First-principles data

With r2SCAN, we obtain for NiMgB₄ (Pbam, No. 55) an interband ε2 (0.5 eV) of 41, an interband ε2 (0.75 eV) of 27, an interband ε2 (1 eV) of 16, an interband ε2 (1.25 eV) of 13, an interband ε2 (1.5 eV) of 12 and an interband ε2 (2 eV) of 12.

With r2SCAN, we obtain for GaPd₂Sr₂ (C2/c, No. 15) a quadrupole coupling size (Pd) of 185 MHz, a highest NQR line (Pd) of 51.0 MHz, a field gradient Vzz (Ga) of -3.07 ×10²¹ V/m², a field gradient's asymmetry (Ga) of 0.25, a quadrupole coupling size (Ga) of 12.7 MHz and a highest NQR line (Ga) of 6.42 MHz.

With r2SCAN, we obtain for Ca3Au4Ge2 (C2/m) an interband ε2 (3 eV) of 8.5 and an interband ε2 (5 eV) of 5.9.

Calculations on Cs3AuO2 (P21/c) with r2SCAN+rVV10 yield an electrons per atom (filled shells, Cs 5p) of 5.9, a band centre from the valence band top (filled shells, Cs 5p) of -8.74 eV, an electrons per atom (filled shells, Au 5d) of 9.4, a band centre from the valence band top (filled shells, Au 5d) of -3.36 eV, an electrons per atom (filled shells, O 2p) of 5.3 and a band centre from the valence band top (filled shells, O 2p) of -1.73 eV.